the reaction CH2OH* → HCHO* + H* on Si/Ti-terminated Ti5Si3(0001) was studied in harmonic transition-state theory on optB88-vdW//rev-vdW-DF2 (remark: the same calculation in rev-vdW-DF2 missed its lab check on barriers; the program warned about an electronic state), where its log10 of the forward rate constant in s⁻¹ at 200 °C equals 8.0, its log10 of the forward rate constant in s⁻¹ at 300 °C equals 8.9, its log10 of the forward rate constant in s⁻¹ at 400 °C equals 9.5 and its log10 of the reverse rate constant in s⁻¹ at 300 °C, per site at unit coverages equals -8.6.
Within harmonic transition-state theory on rev-vdW-DF2, the reaction Pt(cyclo[CH2CH2CHCHCH2CHCHCH])(CH3)2* → Pt(CH3)2* + cyclo[CH2CH2CHCHCH2CHCHCH]* on Pt(111) (remark: this method missed its lab check on barriers; an adsorbate's ring lies on the surface, and has nearly left its metal) is found to have a log10 of the forward rate constant in s⁻¹ at 200 °C of 7.3, a log10 of the forward rate constant in s⁻¹ at 300 °C of 8.4 and a log10 of the forward rate constant in s⁻¹ at 400 °C of 9.2.
the reaction Ni(Me-amd)2* → Ni(CH3NC(CH3)NCH2)(Me-amd)* + H* on Al-terminated Ni2Al3(10-11) (Me-amd: N,N'-dimethylacetamidinate) was studied in harmonic transition-state theory on rev-vdW-DF2 (remark: this method missed its lab check on barriers; the barrier may be too low, as DFT didn't follow the whole path), where its log10 of the forward rate constant in s⁻¹ at 200 °C equals 0.5, its log10 of the forward rate constant in s⁻¹ at 300 °C equals 2.8, its log10 of the forward rate constant in s⁻¹ at 400 °C equals 4.4, its log10 of the reverse rate constant in s⁻¹ at 300 °C, per site at unit coverages equals -3.6 and its log10 of the reactive sticking probability at 300 °C equals 0.0.
the loss of one H atom from adsorbed N₂H₄ to the Ru(10-15) surface, leaving NH₂NH* and H*, at a NH precoverage of 8.9 per nm² (surface cell area 1.35 nm²) was studied in harmonic transition-state theory on r²SCAN+rVV10//rev-vdW-DF2 (remark: the same calculation in rev-vdW-DF2 missed its lab check on clean surfaces' barriers), where its log10 of the forward rate constant in s⁻¹ at 200 °C equals 6.3, its log10 of the forward rate constant in s⁻¹ at 300 °C equals 7.3, its log10 of the forward rate constant in s⁻¹ at 400 °C equals 8.1 and its log10 of the reverse rate constant in s⁻¹ at 300 °C, per site at unit coverages equals 5.1.